Computed values

1. A15 Ti3Ir in Pm-3n, cubic: LDA D(E) averaged from about 0.4 eV below to about 0.4 eV above EF 1.361 states/eV per atom
2. MgRh3B in Pm-3m, cubic, neutral antisite B on the Rh sublattice (BRh), supercell size: 35 atoms: HSE06 D(E) averaged from about 0.4 eV below to about 0.4 eV above EF 0.477 states/eV per atom